exchange reaction TiH₃Cl(g) + SiH₄(g) → TiH₄(g) + SiH₃Cl(g); ωB97M-V//ωB97X-D3(BJ) (remark: not checked against measurements); molar reaction enthalpy Δ_rH at T = 298 K 122.8 kJ mol⁻¹; Gibbs free energy of reaction at 100 °C and 1 bar 123.3 kJ mol⁻¹; Gibbs free energy of reaction at 200 °C and 1 bar 123.4 kJ mol⁻¹; Gibbs free energy of reaction at 300 °C and 1 bar 123.4 kJ mol⁻¹; Gibbs free energy of reaction at 400 °C and 1 bar 123.5 kJ mol⁻¹
amorphous InGaZnO4 with 6.9 OH per nm², band of the torsion of OH bonded to Si (one mode per cell) at the reacting site after the step O-Si(SiCl3)Cl2* + H2O → O-Si(SiCl3)Cl(OH)* + HCl (earlier: Si2Cl6 binds at O-H and loses Cl as HCl; SiCl3 = trichlorosilyl), 1.2 nm² cell; DFT-PBEsol (remark: such values missed their lab check in r2SCAN+rVV10; one small patch, and a learned potential made the glass; another conformer than in r2SCAN+rVV10; the product may have lower forms); harmonic wavenumber 878 cm-1
ZnO (wurtzite), Na content 8.33% and Sc content 8.33% of cation sites, zero stress, one Zn₄₀Na₄Sc₄O₄₈ special quasirandom structure (SQS), single-domain; DFT-HSE06 (remark: the same calculation in r2SCAN+rVV10 missed its lab check); piezoelectric charge constant d33 14.9 pm/V; piezoelectric charge constant d31 -6.4 pm/V; piezoelectric charge constant d15 -9.3 pm/V; piezoelectric strain coefficient d33,f of a laterally clamped film, along c 7.56 pm/V
TiF₃(ads) on the mixed Si–Ti termination of C54-TiSi₂(131) (unit cell edges a < b < c); r2SCAN+rVV10//rev-vdW-DF2 (remark: the same calculation in rev-vdW-DF2 missed its lab check); energy of adsorption (negative = exothermic) -4.17 eV; formation energy E_f with respect to solid titanium and gaseous HF and H₂ -7.64 eV